Ag₃In₂Ga₂ (space group No. 12) by DFT-r2SCAN => energy of formation 0.02 eV per atom